Within DFT (r2SCAN), Mn₂IrGe (P4/mmm) is found to have a density of 11.06 g/cm³, a ΔE vs. competing phases of 17 meV atom⁻¹, a cohesive energy Ec of 4.71 eV per atom and a N(EF) of 0.36 per eV per atom.
Fe₆Rh₂N (Cmmm) was studied in DFT (r2SCAN), where its formation energy from the elements equals -0.05 eV per atom.
Within HSE06+D3, PbBi₂Se₄ (R3̄m) is found to have a computed band gap Eg of 0.59 eV. In the lab, it shows a band gap of 0.32 eV.
LaEuO2I2 (P4mm) was studied in DFT (r2SCAN) (remark: the magnetic order is undecided), where its maximum on-site magnetic moment equals 6.07 μB, its μ_0M_s equals 0.44 T, its abs((N_↑ − N_↓)/(N_↑ + N_↓)) at EF equals 88 % and its min(E_non-FM) − EFM equals 1 meV per magnetic atom.